crystal	case	theory	remark	O 1s core-level binding energy (CLBE, from the surface's pre-adsorption vacuum level, aligned to one measured peak) [eV]	O 1s core-level shift with respect to the substrate line [eV]
clean monoclinic HfO2(-111) slab	surface O atom (bonded to H and 2 Hf; 0.1 Å above the adsorbate-free surface's top heavy atom) beside reacted H2Se (split into HSe (on Hf) and H (on O)), coverage 0.76 per nm²	PBEsol ΔSCF on r²SCAN+rVV10 geometries	its lab check passed, but had no case like this; other products may be lower	537.00	1.35
low-cristobalite SiO2 (101) facet terminated by single silanols at 4.9/nm²	surface O atom (bonded to Si, and to Y of the adsorbate; 0.2 Å below the adsorbate-free surface's top heavy atom) beside the adsorbed product of the step O-Y(MeCp)2* + O3 → O-Y(MeCp)(MeCpO3)* (earlier: Y(MeCp)3 binds at O-H and loses MeCp as MeCpH), coverage 0.61 per nm²	HSE06 ΔSCF on r²SCAN+rVV10 geometries	its lab check passed, but had no case like this; the product may have lower forms	535.88	-2.07
a-Al2O3 with OH coverage of 7.2 nm⁻²	surface O atom (bonded to H and Al, and to Zn of the adsorbate; 0.5 Å below the adsorbate-free surface's top heavy atom) beside the adsorbed product of the step O-H* + ZnEt2 → O-ZnEt* + C2H6, coverage 0.90 per nm²	PBEsol ΔSCF on r²SCAN+rVV10 geometries	its lab check passed, but had no case like this; one small patch, and a learned potential made the glass; the surface is metastable, as it has a lower form; the product may have lower forms	537.65	1.61